{"compound": "the reaction C2H2* → 2 CH* on Ru(10-11)", "method": "rev-vdW-DF2", "r‡(C–C), breaking bond [Å]": 1.82, "absolute value of the transition-state imaginary frequency, frozen slab [cm-1]": 365, "q_ads(TS), net Bader charge [e]": -0.85, "zero-point energy correction to the forward activation energy [eV]": -0.06}